rev-vdW-DF2 gives Sc in place of one Al atom in the top plane of the Al/Ni-terminated NiAl(110) surface a Δz of Sc from the topmost clean-surface atoms (positive outward) of 0.29 Å, an off-site displacement of Sc of 0.29 Å, a minimum Sc–Ni interatomic distance of 2.62 Å, a minimum Sc–Al interatomic distance of 2.94 Å, a Bader effective charge of Sc of 1.38 e and a largest atomic displacement in the host lattice of 0.12 Å.

rev-vdW-DF2 gives Sc substituting for one Si atom at a depth of 6.1 Å in Si-terminated CoSi2(111) a Δz of Sc from the topmost clean-surface atoms (positive outward) of -6.05 Å, an off-site displacement of Sc of 0.04 Å, a minimum Sc–Co interatomic distance of 2.42 Å, a minimum Sc–Si interatomic distance of 2.75 Å, a Bader effective charge of Sc of 1.32 e and a largest atomic displacement in the host lattice of 0.20 Å.

rev-vdW-DF2 predicts that Sc in place of one Si atom 0.3 Å below the Ni/Si-terminated NiSi(111) surface (axes b < a < c) has a Δz of Sc from the topmost clean-surface atoms (positive outward) of 0.07 Å, an off-site displacement of Sc of 0.76 Å, a minimum Sc–Ni interatomic distance of 2.51 Å, a minimum Sc–Si interatomic distance of 2.77 Å, a Bader effective charge of Sc of 1.43 e and a largest atomic displacement in the host lattice of 0.20 Å.